Calculated properties

Zr3N2 in R3m, (11-20)-oriented surface, 4.8-Å-thick slab by HISS -> density of states within about 0.2 eV of the Fermi level 0.478 states/eV per atom
OsTlOCl4 in C2/m by DFT-HSE06 -> density of states within about 0.2 eV of the Fermi level 0.296 states/eV per atom
AgZnGa in I4mm by DFT-PBEsol -> density of states within about 0.2 eV of the Fermi level 0.206 states/eV per atom, mean Fermi velocity 13.08 10⁵ m/s
Cu8Ge in I4/mmm, (100)-oriented surface, 11.4-Å-thick slab by r2SCAN+SOC (remark: doubtful) -> density of states within about 0.2 eV of the Fermi level 0.286 states/eV per atom
La3FeC3 in Cmcm, (110)-oriented surface, 13.4-Å-thick slab by SOGGA -> density of states within about 0.2 eV of the Fermi level 0.643 states/eV per atom, spin polarisation near the Fermi level -7.41 %, largest spin moment on one atom 0.686 μB
MnFe2Ga in Fm-3m, (110) surface, 6.0 Å film by DFT-PBEsol (remark: not the ground state) -> density of states within about 0.2 eV of the Fermi level 1.532 states/eV per atom, spin polarisation near the Fermi level 12.06 %, largest spin moment on one atom 1.911 μB
NpS2 in P4/nmm, (001)-oriented surface, 14.9-Å-thick slab by DFT (LDA) -> density of states within about 0.2 eV of the Fermi level 2.177 states/eV per atom, spin polarisation near the Fermi level 86.51 %, largest spin moment on one atom 3.241 μB
ZrTiSi in I4/mmm by DFT (LDA) -> density of states within about 0.2 eV of the Fermi level 0.931 states/eV per atom
NbPd2 in I4/mmm by DFT-PBEsol -> density of states within about 0.2 eV of the Fermi level 0.717 states/eV per atom, mean Fermi velocity 3.253 10⁵ m/s
Hf4AlP in I422, (100)-oriented surface, 6.5-Å-thick slab by MS1 -> density of states within about 0.2 eV of the Fermi level 0.685 states/eV per atom
Ba2Y2Bi2S in I4/mmm, (100)-oriented surface, 12.9-Å-thick slab by DFT-HSE06 -> density of states within about 0.2 eV of the Fermi level 0.702 states/eV per atom
RuPt in P4/nmm, (110)-oriented surface, 5.7-Å-thick slab by DFT-HSE06 (remark: doubtful) -> density of states within about 0.2 eV of the Fermi level 0.707 states/eV per atom
Nb2VWC3 in R3m, (11-20)-oriented surface, 6.1-Å-thick slab by DFT-r2SCAN -> density of states within about 0.2 eV of the Fermi level 0.510 states/eV per atom
CoPd4Al5 in P4/mmm, (101) surface, 11.6 Å film by DFT-PBEsol -> density of states within about 0.2 eV of the Fermi level 0.410 states/eV per atom, spin polarisation near the Fermi level 3.21 %, largest spin moment on one atom 0.245 μB
Ag3Cu2 in R-3m, (11-20)-oriented surface, 11.1-Å-thick slab by DFT-r2SCAN -> density of states within about 0.2 eV of the Fermi level 0.322 states/eV per atom
Au2Ag3 in R-3m, (0001)-oriented surface, 11.8-Å-thick slab by DFT-PBEsol -> density of states within about 0.2 eV of the Fermi level 0.281 states/eV per atom
Pt5Ag in Cmmm by DFT-HSE06 -> density of states within about 0.2 eV of the Fermi level 0.679 states/eV per atom
BaCuGe3, film, in (100) orientation,, film thickness ~9 Å, plane indexed on the ordered lattice, Pt replacing the outermost Cu atoms by optPBE-vdW (remark: doubtful) -> density of states within about 0.2 eV of the Fermi level 0.361 states/eV per atom
Au2Al in Pnma, (001)-oriented surface, 4.4-Å-thick slab by DFT-HSE06 (remark: doubtful) -> density of states within about 0.2 eV of the Fermi level 0.409 states/eV per atom
Au6AgIn2 in P4_2/mnm, (100)-oriented surface, 8.9-Å-thick slab by DFT-r2SCAN -> density of states within about 0.2 eV of the Fermi level 0.324 states/eV per atom
Hf2AlN MAX phase in P6_3/mmc, (11-20)-oriented surface, 7.9-Å-thick slab by HSEsol -> density of states within about 0.2 eV of the Fermi level 0.399 states/eV per atom
CoNi2 in Immm by DFT-HSE06 -> density of states within about 0.2 eV of the Fermi level 0.321 states/eV per atom, spin polarisation near the Fermi level -36.60 %, largest spin moment on one atom 2.161 μB
CrNi5 in P4/mmm, (101)-oriented surface, 9.5-Å-thick slab by DFT-r2SCAN (remark: doubtful) -> density of states within about 0.2 eV of the Fermi level 1.041 states/eV per atom, spin polarisation near the Fermi level -44.68 %, largest spin moment on one atom 2.878 μB
Sc3FeGa3Sn2 in P-62m, (10-10) surface, 6.0 Å film by DFT (LDA) -> density of states within about 0.2 eV of the Fermi level 0.700 states/eV per atom